Simulation summary

Compound  Symmetry  Method  Average net Bader charge per Ti atom [e]  Average net Bader charge per Cu atom [e]  Average net Bader charge per In atom [e]
tetragonal Ti-Cu-In compound Ti$_{3}$Cu$_{4}$In  P4/mmm, No. 123  DFT (r2SCAN)  1.26  -0.94  -0.02